Compound  Symmetry  Theory  Result
Al3GaY2Zn4  P-4m2, No. 115  DFT-r2SCAN  ⟨q_Bader⟩(Y) 1.62 e; ⟨q_Bader⟩(Zn) -1.29 e; ⟨q_Bader⟩(Ga) -0.49 e; ⟨q_Bader⟩(Al) 0.80 e
Sc2Te4Y  C2/m, No. 12  r²SCAN+rVV10  reflectance at a wavelength of 450 nm 32 %; reflectance at a wavelength of 550 nm 33 %; reflectance at a wavelength of 633 nm 29 %; reflectance at a wavelength of 650 nm 28 %